DFT results

When the reaction MoO2Br2 → MoOBr2* + O* on clean Mo(110) surface (in-plane cell area 1.12 nm²) is calculated with RPBE//r2SCAN+rVV10 (remark: not checked against measurements), the reaction energy (from the separated reactants to the adsorbed products) is -3.34 eV.

We ran optB88-vdW//rev-vdW-DF2 on CH3Cl* dissociation to CH3* + Cl* at the (0001) surface of ruthenium (remark: not checked against measurements) and found that its reaction energy (each species adsorbed separately) is -1.80 eV.

When the reaction O-BCl2* + NH3 → O-BCl(NH2)* + HCl (co-reactant's ligand exchange; following O-H* + BCl3 → O-BCl2* + HCl; the grafted B is bonded to one O of the surface) on α-cristobalite SiO2(101) with 4.9 single Si-OH groups per nm² (in-plane supercell area 1.63 nm²) is calculated with HSE06-D3(BJ)//r2SCAN+rVV10 (remark: not checked against measurements; other bonds change too), the reaction energy (from the separated reactants to the separated products) is -0.39 eV.